Calculated properties

| Crystal | Symmetry | System | Theory | Remark | Result |
|---|---|---|---|---|---|
| bare Al(111) | - | band of the C-O stretch of CO bonded to Al (mixed with the C-O stretch of CO bonded to Mo; one mode per cell) at the reacting site after the step Mo(CO)6 → Mo(CO)5* + CO*, 1.1 nm² cell | r²SCAN+rVV10 | not checked against measurements; the product may have lower forms | per-cell infrared absorption intensity for light polarized normal to the surface 2.9 km/mol |
| amorphous indium-gallium oxide (2:1 In:Ga) | - | In atom (bonded to 6 O; to 5 O without the defect; 3.63 Å from the defect) at an O vacancy (charge +2; the missing O was bonded to 4 In; nearest metals In at 2.2 Å, In at 2.3 Å, In at 2.3 Å, In at 2.5 Å and In at 3.6 Å) | DFT-r2SCAN | not checked against measurements; a learned potential made the glass; without the cell's charged background, about 0.2 eV higher per unit of positive charge; with the core hole its sign may differ | In 1s binding energy shift without final-state effects, relative to the In average in the defect-free film 0.16 eV; In 1s binding energy shift in the initial-state approximation, relative to the same atom without the defect 0.25 eV |
| the reaction Cu(hfac)(vtms)* → Cu(CF3C(O)CC(CF3)O)(vtms)* + H* on Al-terminated θ-CuAl2(001) precovered with 5.5 C2H5 per nm² | - | 1.83 nm² cell, hfac: hexafluoroacetylacetonate, vtms: vinyltrimethylsilane, SiC5H12 | rev-vdW-DF2 | this method missed its lab check on clean surfaces' barriers; the surface itself rearranges; the layer rearranges into a higher form than its reference, and a lower one may exist; it binds differently on the clean surface | TS energy shift, covered minus clean surface, gas-referenced 4.00 eV |
| bare GaP(110) | - | etch step SF4(g) → F (on 1 Ga) + SF3 (on 1 P) (SF4 breaking its S-F bond), 1.25 nm² cell | RPBE//r²SCAN+rVV10 | not checked against measurements | reaction energy relative to the separated reactants -0.14 eV |
| amorphous oxide with a metal composition of In:Ga:Zn = 2:3:1 | - | O atom (of a hydroxyl; neighbours Ga at 1.90 Å (which has 5 O), In at 2.09 Å (6 O); H at 0.983 Å; 0.98 Å from the defect) at interstitial H (charge +1; as a hydroxyl; nearest metals Ga at 2.5 Å, Ga at 2.6 Å, Ga at 2.6 Å, Zn at 2.7 Å and In at 2.8 Å) | LAK ΔSCF on r²SCAN geometries | a learned potential made the glass; without the cell's charged background, about 0.2 eV higher per unit of positive charge | O 1s binding energy relative to the average for oxygen in the defect-free film 1.03 eV |
| Ir(111) covered by a quarter monolayer of fcc-hollow O in a (2×2) structure | - | band of the C-H stretch of CH bonded to two C and Ru (the lower in wavenumber of 2 such; one mode per cell) at the reacting site after the step RuCp2 → C10H9Ru* + H* (RuCp2 dissociates at a C-H bond of a ring), simulation cell of 1.0 nm² | rev-vdW-DF2 | not checked against measurements; the product may have lower forms | per-cell infrared absorption intensity for light polarized normal to the surface 0.1 km/mol |
| substitutional I replacing one Ti atom at a depth of 2.2 Å beneath the TiN(100) surface | - | - | BEEF-vdW on rescaled rev-vdW-DF2 geometries | the same calculation in rev-vdW-DF2 missed its lab check on pure metals; run without spin, though it may be magnetic; metastable, as the impurity lies over 1 eV lower away from the site | formation energy of substitutional I on the Ti site relative to HI(g) − 1/2 H2(g) and Ti(s) 12.10 eV; E_seg (vs. equivalent site 4.2 Å deep, negative when this site is preferred) 0.80 eV |
| (100) surface of Si0.5Ge0.5 with each dimer capped by OH at silicon and H at germanium, the groups alternating sides along the row | - | Cl atom (bonded to B; one of 3 alike) of intact adsorbed BCl3, at a coverage of 0.82/nm² | PBEsol ΔSCF on r²SCAN+rVV10 geometries | its lab check passed, but had no case like this; one random arrangement of the alloy | Cl 2p3/2 binding energy (referenced to the vacuum level of the adsorbate-free surface, calibrated to one measured line) 203.80 eV |
| Al7BN8 | Cm | interstitial Mo, an ordered alloy | DFT-HSE06 | a lower state may be missing; less sure for a partly filled d or f shell; the carriers may be the host's own; a charge may not be stable; the host's gap may be too narrow; this method missed its lab check | (2-/-) level relative to the valence band maximum 4.51 eV; (2-/-) level's depth below the conduction band minimum 0.54 eV |
| ordered In0.25Al0.75As | No. 215 | point defect K_Al, atomically ordered alloy | r²SCAN with HSE06 band edges + a polaron self-interaction correction | - | E_ZPL (electron capture, initial charge -1) 0.92 eV; Franck–Condon shift for electron capture at charge -1 0.20 eV; avg. phonon energy (e⁻ capture at q = -1) 34 meV; lower bound on the electron–phonon coupling strength (Huang–Rhys S) for electron capture at defect charge -1 5.9; classical electron capture barrier for charge state -1 0.63 eV; PL band width W(300 K) for electron capture by the -1 state 0.26 eV |
| a bilayer of GaSe-type Ga2SSe (Se-Ga-Ga-S from the bottom) on SnS2 sliding from AbC AccA to AbC BaaB stacking | - | sites lettered from the bottom, anions in capitals, strained to a common lattice | DFT (LDA) | not checked against measurements; the LDA lacks long-range dispersion | interlayer binding energy (in AbC AccA stacking) 10.16 meV/Å² |
| near-interfacial V_O in an amorphous La2O3/HfO2 bilayer, both layers amorphous | - | interface 1, depth 4.3 Å into a-HfO2, 3 hafnium neighbors | DFT-HSE06 | one site in one model; shallow levels aren't counted; a nearby site is lower; a lower state of another sort isn't counted; includes a wider rearrangement of the stack; a lower structure may be missing | equilibrium charge state for E_F = E_VBM of a-La2O3 2 e; stable defect charge for the Fermi level at the bottom of the conduction band of amorphous La2O3 0.00 e |
| clean GaSb(110) surface | - | reaction Si2H6(g) → SiH3* + SiH3* (dissociative adsorption; SiH3 goes to the Sb atom and SiH3 to the Ga atom) at two bonded surface atoms (bare Ga and bare Sb), surface supercell of 1.58 nm² | HSE06-D3(BJ)//r²SCAN+rVV10 | not checked against measurements | pre-reaction adsorption energy, negative when bound -0.80 eV; reaction energy from separated reactants to product -1.17 eV |
| gas-phase ligand exchange Mo(CH2CHCH2)Cp(CO)2 + SiH3N(CH3)2 → Mo(N(CH3)2)Cp(CO)2 + SiH3CH2CHCH2 | - | - | PW6B95-D3(BJ)//ωB97X-D3(BJ) | not checked against measurements; a lower saddle may exist | Δ‡H at 298 K (singlet PES, referenced to separated reactants) 180.8 kJ/mol |
| MoO2Cl2 adsorbed on the Mo(321) surface precovered with 5.4 × 10^14 Al atoms/cm² | - | A = 1.11 nm² | optB88-vdW//rev-vdW-DF2 | the same calculation in rev-vdW-DF2 missed its lab check on clean surfaces; it may split as it lands; an adsorbed state may be short-lived | ΔΔE_ads vs. clean surface (positive = weaker binding) 0.74 eV |
| amorphous In2O3 | - | O atom (bonded to 3 In; 3.66 Å from the defect) at interstitial H (charge +1; as a hydroxyl; nearest metals In at 2.4 Å, In at 2.7 Å, In at 2.8 Å, In at 2.9 Å and In at 3.7 Å) | DFT-r2SCAN | such values missed their lab check; a learned potential made the glass | electric quadrupole coupling constant C_Q of the O-17 nucleus 4.90 MHz; η (EFG) 0.44 |